{"compound": "NaNpF4", "space_group": "No. 141", "method": "r2SCAN shifted to the HSE06 gap", "threshold energy for direct absorption of 1 per micrometer [eV]": 4.05, "computed optical absorption onset relative to E_g [eV]": 0.58, "threshold energy for direct absorption of 10 per micrometer [eV]": 4.42, "direct optical absorption coefficient α at λ = 589 nm [per μm]": 0.00, "photovoltaic efficiency limit of a 0.5 μm film from direct optical transitions [%]": 0.3}
{"compound": "BiTaO4", "space_group": "No. 15", "method": "r2SCAN shifted to the HSE06 gap", "threshold energy for direct absorption of 1 per micrometer [eV]": 3.88, "computed optical absorption onset relative to E_g [eV]": 0.28, "threshold energy for direct absorption of 10 per micrometer [eV]": 4.71, "direct optical absorption coefficient α at λ = 589 nm [per μm]": 0.00, "photovoltaic efficiency limit of a 0.5 μm film from direct optical transitions [%]": 0.1}
{"compound": "GdGaGe2O7", "space_group": "No. 14", "method": "r2SCAN shifted to the HSE06 gap", "threshold energy for direct absorption of 1 per micrometer [eV]": 5.27, "computed optical absorption onset relative to E_g [eV]": 0.30, "threshold energy for direct absorption of 10 per micrometer [eV]": 6.11, "direct optical absorption coefficient α at λ = 589 nm [per μm]": 0.00, "photovoltaic efficiency limit of a 0.5 μm film from direct optical transitions [%]": 0.0}
{"compound": "GaSF", "space_group": "No. 31", "method": "r2SCAN+rVV10 shifted to the HSE06 gap", "threshold energy for direct absorption of 1 per micrometer [eV]": 4.97, "computed optical absorption onset relative to E_g [eV]": 0.17, "threshold energy for direct absorption of 10 per micrometer [eV]": 5.35, "direct optical absorption coefficient α at λ = 589 nm [per μm]": 0.00, "photovoltaic efficiency limit of a 0.5 μm film from direct optical transitions [%]": 0.0}
{"compound": "Ba2V4Te3O18", "space_group": "C2/c", "method": "r2SCAN shifted to the HSE06 gap", "threshold energy for direct absorption of 1 per micrometer [eV]": 4.25, "computed optical absorption onset relative to E_g [eV]": 0.05, "threshold energy for direct absorption of 10 per micrometer [eV]": 4.33, "direct optical absorption coefficient α at λ = 589 nm [per μm]": 0.00, "photovoltaic efficiency limit of a 0.5 μm film from direct optical transitions [%]": 0.0}
{"compound": "C16H20ClNO2", "space_group": "No. 2", "method": "r2SCAN+rVV10 shifted to the HSE06 gap", "threshold energy for direct absorption of 1 per micrometer [eV]": 4.58, "computed optical absorption onset relative to E_g [eV]": 0.02, "threshold energy for direct absorption of 10 per micrometer [eV]": 4.58, "direct optical absorption coefficient α at λ = 589 nm [per μm]": 0.00, "photovoltaic efficiency limit of a 0.5 μm film from direct optical transitions [%]": 0.0}
{"compound": "Sr2CeMnO6", "space_group": "P21/c", "method": "r2SCAN+U shifted to the HSE06 gap", "threshold energy for direct absorption of 1 per micrometer [eV]": 3.78, "computed optical absorption onset relative to E_g [eV]": 0.01, "threshold energy for direct absorption of 10 per micrometer [eV]": 3.86, "direct optical absorption coefficient α at λ = 589 nm [per μm]": 0.00, "photovoltaic efficiency limit of a 0.5 μm film from direct optical transitions [%]": 0.3}
{"compound": "CaSnS3", "space_group": "No. 148", "method": "r2SCAN shifted to the HSE06 gap", "threshold energy for direct absorption of 1 per micrometer [eV]": 2.95, "computed optical absorption onset relative to E_g [eV]": 0.29, "threshold energy for direct absorption of 10 per micrometer [eV]": 3.10, "direct optical absorption coefficient α at λ = 589 nm [per μm]": 0.00, "photovoltaic efficiency limit of a 0.5 μm film from direct optical transitions [%]": 5.1}